compound, system, functional, remark, Fermi level above the 4H-SiC VBM at which charge states +2 and +1 have equal formation energy [eV], Fermi level above the 4H-SiC VBM at which charge states +1 and 0 have equal formation energy [eV]
interstitial carbon near the interface between nitrided SiO2 and 4H-SiC(11-20), "0.1 Å into the amorphous SiO2 from interface 2, bonded to 1 H + 1 N + 1 Si at charge +2, bonded to 1 O + 2 Si at charge -2", HISS, one site in one model; the defect moves or rebonds away from this site; the same calculation in HSE06 missed its lab check, 0.42, 0.46